Compound; Space group; Method; Result
YRhBC; P4/nmm; r2SCAN; "PDOS(EF) of yttrium 4d orbitals per eV per atom of Y 0.17; PDOS(EF) of rhodium 4d orbitals per eV per atom of Rh 0.68; PDOS(EF) of boron 2p orbitals per eV per atom of B 0.11; PDOS(EF) of carbon 2p orbitals per eV per atom of C 0.36"
V-Ni-Pd compound V₂NiPd; P4/mmm; r2SCAN; "PDOS(EF) of vanadium 3d orbitals per eV per atom of V 1.12; PDOS(EF) of nickel 3d orbitals per eV per atom of Ni 0.87; PDOS(EF) of palladium 4d orbitals per eV per atom of Pd 0.34"
samarium silver germanide SmAg₂Ge₂; I4/mmm; r2SCAN; "PDOS(EF) of samarium 5d orbitals per eV per atom of Sm 0.39; PDOS(EF) of silver 4d orbitals per eV per atom of Ag 0.042; PDOS(EF) of germanium 4s orbitals per eV per atom of Ge 0.020; PDOS(EF) of germanium 4p orbitals per eV per atom of Ge 0.20"
Zr-Ti-Cu compound Zr₂Ti₃Cu₂; R3m; r2SCAN; "PDOS(EF) of zirconium 4d orbitals per eV per atom of Zr 0.74; PDOS(EF) of titanium 3d orbitals per eV per atom of Ti 0.71; PDOS(EF) of copper 3d orbitals per eV per atom of Cu 0.14"
lanthanum copper germanide La₅Cu₂Ge; I4/mcm; r2SCAN; "PDOS(EF) of lanthanum 5d orbitals per eV per atom of La 1.13; PDOS(EF) of lanthanum 4f orbitals per eV per atom of La 0.12; PDOS(EF) of copper 3d orbitals per eV per atom of Cu 0.12; PDOS(EF) of germanium 4s orbitals per eV per atom of Ge 0.040; PDOS(EF) of germanium 4p orbitals per eV per atom of Ge 0.29"
Y₃CSe; C2/c; r2SCAN; "PDOS(EF) of yttrium 4d orbitals per eV per atom of Y 0.58; PDOS(EF) of carbon 2p orbitals per eV per atom of C 0.067; PDOS(EF) of selenium 4p orbitals per eV per atom of Se 0.043"
yttrium gold germanide YAu₄Ge₂; Cmmm; r2SCAN; "PDOS(EF) of yttrium 4d orbitals per eV per atom of Y 0.44; PDOS(EF) of gold 5d orbitals per eV per atom of Au 0.078; PDOS(EF) of germanium 4s orbitals per eV per atom of Ge 0.063; PDOS(EF) of germanium 4p orbitals per eV per atom of Ge 0.24"
Ag-Zn-Ga compound Ag₃Zn₁₂Ga; P4/mmm; r2SCAN; "PDOS(EF) of silver 4d orbitals per eV per atom of Ag 0.057; PDOS(EF) of zinc 3d orbitals per eV per atom of Zn 0.009; PDOS(EF) of gallium 4s orbitals per eV per atom of Ga 0.097; PDOS(EF) of gallium 4p orbitals per eV per atom of Ga 0.35"